First-principles data

Formula; Symmetry; Theory; Remark; Formation energy [eV per atom]; experiment
monoclinic Na₂La₂SeS₃; Cm, monoclinic; PBEsol; -; -1.8; -
hexagonal Sc₃Os₃Ge₂Si; P6̄2m, hexagonal; r²SCAN; -; -0.9; -
trigonal TiPt₂SSe₅; P3m1, trigonal; rVV10; -; -0.6; -
tetragonal Zn₂AsBr; I4̄2d, tetragonal; PET-MAD-S 1.6 (machine-learned potential); -; -0.6; -
tetragonal K₂CdGeS₄; I4̄, tetragonal; HSE06; -; -1.0; -
tetragonal Pt₅Ag₄; I4/mmm, tetragonal; r²SCAN; -; 0.0; -
rhombohedral HgZn₄SSe₄; R3m, rhombohedral; HSE06; -; -0.8; -
orthorhombic Ni₅ZnAl₂; Cmmm, orthorhombic; SevenNet-l3i5 (machine-learned potential); -; -0.5; -
trigonal AgSnGaF₆; P312, trigonal; RPA@r²SCAN; -; -2.2; -
cubic ScRhCuAl; F4̄3m, cubic; optB88-vdW; -; -0.7; -
orthorhombic NbV₂CN₂; Amm2, orthorhombic; optB86b-vdW; doubtful: it includes the strain energy of another functional's geometry; -1.0; -
trigonal ordered Ba₀.₂₅Sr₀.₇₅Al₂; P3m1, trigonal; PET-OMat-S (machine-learned potential); -; -0.2; -
tetragonal Ta₂HfC₂Si; I4mm, tetragonal; r²SCAN+SOC; -; -0.4; -
trigonal Sn₂Hg₄Se₅Te; P3m1, trigonal; PET-OMAD-S (machine-learned potential); -; -0.2; -
orthorhombic Li₂ZnBr₂Cl₂; Cmm2, orthorhombic; PBEsol; -; -1.5; -
AuGaSSe; R3m; r²SCAN+D3(BJ); -; -0.1; -
tetragonal Nb₃P₂; P4/mbm, tetragonal; PBEsol; -; -0.9; -
cubic ZrSi; F4̄3m, cubic; r²SCAN; -; 0.3; ZrSi (phase not stated): formation enthalpy = -155 kJ/mol, or -0.802 eV/atom (298 K)
Co2Al3; I4/mmm; RPA@PBEsol; doubtful: it includes the strain energy of another functional's geometry; -0.4; -
GeSi6C; P3m1; HSE06; -; 0.3; -
tetragonal Na₂BeGeS₄; I4̄, tetragonal; PET-MAD-S 1.6 (machine-learned potential); -; -1.1; -
monoclinic Sc₆In₃PN₂; C2/m, monoclinic; LDA; doubtful: it includes the strain energy of another functional's geometry; -1.2; -
triclinic Mo₈FeW; P1̄, triclinic; HSE06; not the ground state; 0.1; -
Nb5Ag; P4/mmm; PET-OMat-S (machine-learned potential); -; 0.1; -
orthorhombic BaLaNaS₃; Cmcm, orthorhombic; PET-OMat-S (machine-learned potential); -; -1.8; -
Na3Ag2AuF6; C2/m; WC; doubtful: it includes the strain energy of another functional's geometry; -1.7; -
trigonal Ga₂AlPSb₂; P3m1, trigonal; r²SCAN; -; -0.3; -
orthorhombic GaSBr; Pmn2₁, orthorhombic; LDA; -; -0.9; -
tetragonal TiV₃C₂N₂; I4/mmm, tetragonal; r²SCAN+SOC; doubtful: it includes the strain energy of another functional's geometry; -1.1; -
tetragonal TaIr₃Al₂; P4/mmm, tetragonal; LDA; -; -0.9; -
tetragonal HfTiTaN₃; I4mm, tetragonal; SG4; -; -1.6; -
CsTlBa2Br6; R3; LAK; doubtful: it includes the strain energy of another functional's geometry; -2.2; -